First-principles data

* Ge2Se3 in R-3m: r2SCAN+rVV10 atomic volume 22.1 Å^3/atom
* Fe7Pd6 in Pbam: DFT (r2SCAN) D_calc 9.73 g/cm³, ΔE vs. competing phases 59 meV per atom, cohesive energy per atom 4.45 eV/atom, DOS at EF 0.45 per eV per atom
* CN4Sr4 in Pnma: DFT (r2SCAN) magnetic moment 0.00 Bohr magnetons per atom
* AlInNa2Te4 in I-4: HSEsol computed direct gap Eg^dir 2.57 eV, D_calc 4.12 g/cm³
* AgLa3O in Cmcm: DFT (r2SCAN) formation energy -1.30 eV/atom
* BeGeN2 in Pna21: derived from AMSET without the carriers' screening of phonons (r2SCAN's bands fitted to HSE06's, with spin-orbit coupling), and from the phonons' Boltzmann equation (r2SCAN) peak p-type ZT at 900 K with the lattice thermal conductivity scaled from 300 K 0.054
* CuBSeS in Cc: r2SCAN+rVV10 atomic volume 15.3 Å^3/atom
* Cu2CdSiSe4 in Pmn21: DD-r2SCANH with spin-orbit coupling computed energy band gap 1.57 eV